Simulation summary

When an O atom (bonded to 1 In, 1 Ga and 1 Zn; 2.48 Å from the defect) at an O vacancy holding one H (charge -1; as H on metal; the missing O was bonded to 2 In and 2 Ga; nearest metals Ga at 2.1 Å, In at 2.4 Å, Ga at 2.4 Å, In at 2.8 Å and In at 3.2 Å) in amorphous InGaZnO4 quenched at 270 K/ps is calculated with r2SCAN (remark: not checked against measurements; a learned potential made the glass; it may ionize in a larger cell; metals trap two of the electrons, and in HSE06 such forms are almost never as stable as charge +1; includes a lasting rearrangement of the glass; without the cell's charged background, about 0.2 eV higher per unit of positive charge; with the core hole its sign may differ), the ΔE_B(O 1s, initial state) with respect to the pristine-film O average is -0.39 eV and the defect-induced initial-state shift in the O 1s binding energy of the same atom is -0.11 eV.